MACE-MPA-0 (machine-learned potential) gives Pt<sub>2</sub>Si (I4/mmm) (+2% uniaxial strain along [001]) (remark: without LO-TO splitting) an ω<sub>max</sub>(Γ) of 308 cm^-1.
DFT-r2SCAN predicts that La<sub>2</sub>CoRh<sub>2</sub>Ni (C2/m) (-0.8% uniaxial strain along [010]) has a lowest Γ-point phonon frequency excluding acoustic modes (imaginary reported as negative) of 85.33 cm^-1.